| Crystal | Symmetry | Theory | Result |
|---|---|---|---|
| triclinic C$_{16}$H$_{32}$CoN$_6$O$_{14}$ | No. 2 | r2SCAN+rVV10 | Bader volume averaged over N sites 11.4 Å^3; Bader volume averaged over H sites 3.3 Å^3; Bader volume averaged over Co sites 9.2 Å^3; Bader volume averaged over C sites 9.5 Å^3; Bader volume averaged over O sites 17.5 Å^3 |
| TiCoGa5 | P4/mmm | r²SCAN | Bader volume averaged over Ti sites 11.0 Å^3; Bader volume averaged over Co sites 13.2 Å^3; Bader volume averaged over Ga sites 16.1 Å^3 |
| tetragonal Ru$_4$AgGa$_5$ | No. 123 | r²SCAN | Bader volume averaged over Ru sites 16.4 Å^3; Bader volume averaged over Ag sites 17.4 Å^3; Bader volume averaged over Ga sites 11.5 Å^3 |
| monoclinic C$_{14}$H$_{12}$CoN$_4$O$_5$ | No. 12 | r2SCAN+rVV10 | Bader volume averaged over Co sites 9.0 Å^3; Bader volume averaged over C sites 9.9 Å^3; Bader volume averaged over O sites 15.3 Å^3; Bader volume averaged over N sites 12.9 Å^3; Bader volume averaged over H sites 5.1 Å^3 |